crystal  symmetry  system  theory  remark  result
bixbyite diindium trioxide  Ia-3  Vac_{In}, charge 0, spin 1/2, on the In site with 6 O at a mean 2.19 Å, about C2 symmetry, nucleus: In with 5 O at 2.09 to 2.19 Å, 2.51 Å from the atom with the most spin, mean of 2 alike  PBEsol on HSE06 geometries  the isotropic part lacks core polarization  A_iso(¹¹⁵In) -27.7 MHz; axial component of the ¹¹⁵In hyperfine tensor, (A∥ − a_iso)/2 0.68 MHz
AsEt3 adsorbed on α-cristobalite SiO2(101) with 4.9 single silanols per nm²  -  coverage 0.61 per nm², intact  r²SCAN+rVV10  this method missed its lab check  adsorption energy (negative if bound) -0.71 eV